Computed values

According to optB88-vdW, a neutral Y-on-Mg antisite (site 1 of 2) in C14 Mg2Y (P63/mmc) (36-atom cell, Y-rich) (remark: doubtful: it includes the strain energy of another functional's geometry) has a formation energy E_f of 0.18 eV. At the DFT (PBEsol) level, Al₂SbAs (P4̄m2, #115) shows an enthalpy of formation of -0.24 eV/atom. At the DFT-LDA level, epsilon-Cu₃Sn (Pmmn, #59) (remark: doubtful: it includes the strain energy of another functional's geometry) shows an enthalpy of formation of -0.01 eV/atom. Experiment gives Cu3Sn (Pmmn) a formation enthalpy of -32.8 kJ/mol (orthorhombic Cu3Ti type). At the DFT (PBEsol) level, Ba₂TaZrO₆ (P4/mmm, #123) shows a unit-cell parameter a of 4.125 Å and a length of lattice vector c of 8.280 Å. At the PET-MAD-S 1.6+D3(BJ) (machine-learned potential) level, AgBiAsCl (R3m, #160) shows a volume per atom of 24.6 Å3/atom. According to PET-OMat-S (machine-learned potential), Cd2AlCr3S8 (R-3m) has an incompressibility of 80 GPa. At the r2SCAN+rVV10 level, layered hexagonal aluminium nitride(101̄0) (14.3 Å thin film) shows an ionization potential (IP) of 4.81 eV. Measurements on AlN (P63mc) find an ionisation energy of 9.5 eV (air-exposed epitaxial film, unchanged after sputter and anneal, synchrotron ARUPS). At the DFT (PBEsol) level, GdFeO3-type lanthanum titanium trioxide(001) (11.0 Å thin film) shows a workfunction of 2.69 eV.